First-principles data

* Sr4O3(O2) in R-3m: r2SCAN meta-GGA magnetic moment per atom 0.00 μ_B/atom
* Nb8TiC8 in No. 162: r2SCAN meta-GGA magnetic moment per atom 0.00 μ_B/atom
* C6H6N4 in No. 2: HSE06+D3 magnetic moment per atom 0.00 μ_B/atom
* ScHCl in R-3m: r2SCAN meta-GGA magnetic moment per atom 0.00 μ_B/atom
* HgCuSeI in No. 33: r²SCAN+rVV10 magnetic moment per atom 0.00 μ_B/atom
* AuPd2K3H7 in No. 10: r²SCAN+rVV10 magnetic moment per atom 0.00 μ_B/atom
* Cu6P in No. 123: r2SCAN meta-GGA magnetic moment per atom 0.00 μ_B/atom
* ScO2H in No. 160: r2SCAN meta-GGA magnetic moment per atom 0.00 μ_B/atom
* RhYGeH in No. 129: r2SCAN meta-GGA magnetic moment per atom 0.00 μ_B/atom
* Zn3Sr3As4 in No. 220: r²SCAN+rVV10 magnetic moment per atom 0.00 μ_B/atom
* PtPdLi2H2 in No. 65: r2SCAN meta-GGA magnetic moment per atom 0.00 μ_B/atom
* BaAlGeF in P4/nmm: r²SCAN+rVV10 magnetic moment per atom 0.00 μ_B/atom
* WCr2LiO6 in No. 146: r2SCAN meta-GGA (remark: the magnetic order is undecided) magnetic moment per atom 0.00 μ_B/atom
* KNa2Bi3 in Pmmm: r²SCAN+rVV10 magnetic moment per atom 0.00 μ_B/atom
* SnRuLa in No. 129: DFT (PBEsol) magnetic moment per atom 0.00 μ_B/atom
* Hg3SiS2F6 in No. 164: vdW-DF-cx magnetic moment per atom 0.00 μ_B/atom
* K2CsAs in No. 225: r²SCAN+rVV10 magnetic moment per atom 0.00 μ_B/atom
* AlPN2 in Cc: r2SCAN meta-GGA magnetic moment per atom 0.00 μ_B/atom
* orthorhombic SnF2: r²SCAN+rVV10 magnetic moment per atom 0.00 μ_B/atom
* Tl2PO3 in No. 61: r²SCAN+rVV10 magnetic moment per atom 0.00 μ_B/atom
* As4S4 in No. 121: r²SCAN+D4 magnetic moment per atom 0.00 μ_B/atom
* Rh6Sc2C in No. 225: r2SCAN meta-GGA magnetic moment per atom 0.00 μ_B/atom
* Rh2Mg3B10 in No. 65: r2SCAN meta-GGA magnetic moment per atom 0.00 μ_B/atom
* Ca4LiSb2N in No. 119: r2SCAN meta-GGA magnetic moment per atom 0.00 μ_B/atom